DFT results

- bcc Ru: PET-OMAD-S (machine-learned potential) energy relative to hcp 650.8 meV per atom
- fcc Zn: MACE-MPA-0 (machine-learned potential) energy relative to hcp 16.80 meV per atom